{"formula": "Ba2PbTe3", "sg": "P-3m1", "case": "-1% biaxial strain in the (0001) plane", "xc": "HSE06 hybrid DFT", "theoretical direct gap E_g,dir [eV]": 2.378, "orientationally averaged effective hole mass (harmonic average) [m₀]": 0.556, "strain energy per atom [meV/atom]": 1.404, "average in-plane stress (tensile positive) [GPa]": -0.489}